Computed values

According to r2SCAN+rVV10, the reaction O-AlEt2* + H → O-AlEt* + C2H6 (ligand's removal by a hydrogen atom; following O-H* + AlEt3 → O-AlEt2* + C2H6; the grafted Al is bonded to one O and one OH of the surface) on (101)-oriented alpha-cristobalite SiO2 with a silanol number of 4.9 OH/nm2 (all single silanols) (lateral cell size 1.63 nm²) has a highest occupied level of the slab (after the step, with any gaseous product gone, relative to vacuum) of -4.15 eV, a lowest unoccupied level of the slab (after the step, with any gaseous product gone, relative to vacuum) of -2.12 eV and a change in the cell's outward dipole (after the step, with any gaseous product gone, from the surface before the step) of -0.01 e Å.